Computed values

Task: estimate the HSE06 ΔSCF on r2SCAN geometries result for the (Se_Si–O_i) defect complex in Si (charge 0, atom: Se with 4 Si at 2.43 to 2.62 Å and 1 O at 2.91 Å, part of the defect) (remark: such values missed their lab check, which had only other elements; one k-point can split like atoms by about 0.3 eV; less sure, as charge may have moved towards the hole).
Answer: Se 3d core-level binding energy shift relative to substitutional Se on the Si site in charge state 0 -0.06 eV

Task: estimate the r2SCAN ΔSCF result for Mo on W's site next to a vacancy of Se in 2H-WSe2 (P63/mmc) (2H polytype, at the measured lattice, charge 0, atom: Se with 1 Mo at 2.49 Å and 2 W at 2.49 Å, 2.5 Å from the defect) (remark: such values missed their lab check, which had only other elements).
Answer: binding-energy shift of the Se 3d photoemission peak from its position in the defect-free material -0.12 eV, Se 3d initial-state CLS vs. defect-free bulk -0.11 eV and final-state relaxation contribution to the Se 3d BE shift from the perfect-lattice value -0.01 eV